Simulation summary

LAK + Boltzmann transport with a constant mean free path predicts that CaRh2P2 (space group I4/mmm) (r2SCAN structure) (remark: the same calculation in r2SCAN missed its lab check; so anisotropic that a polycrystal's value can lie far from the mean) has a 295 K Hall concentration (unsigned, from the mean Hall coefficient) of 3.57 ×10²² cm⁻³ and a μ_H/λ at 295 K (mean free path λ in nm) of 0.886 cm2/V·s. r²SCAN with spin–orbit coupling + Boltzmann transport with a constant mean free path predicts that In2Bi (space group P63/mmc) (r2SCAN structure) (remark: the same calculation in r2SCAN missed its lab check; without dispersion, so weakly bound layers or chains may lie too far apart) has a 295 K Hall concentration (unsigned, from the mean Hall coefficient) of 1.65 ×10²² cm⁻³ and a μ_H/λ at 295 K (mean free path λ in nm) of 2.43 cm2/V·s.